First-principles data

Task: estimate the DFT (r2SCAN) result for rhombohedral perovskite lanthanum gallate (uniaxial strain ∥ [0001]: -2%).
Answer: average strain perpendicular to the loading direction 0.482 %

Task: estimate the SevenNet-l3i5 (machine-learned potential) result for In5Ga (C2/m) (remark: without LO-TO splitting).
Answer: highest phonon wavenumber at q = 0 (without LO–TO splitting) 86 cm⁻¹

Q: What does DFT (r2SCAN) give for NiMoTi₂ (P4/mmm)?
A: The intrinsic resistivity at 300 K is 29.9 uOhm cm.

Task: estimate the hybrid DFT (HSE06) result for ordered Ge₀.₁₂₅Si₀.₈₇₅ (Pmm2) (uniaxial strain ∥ [001]: +2%).
Answer: theoretical lowest direct bandgap 1.374 eV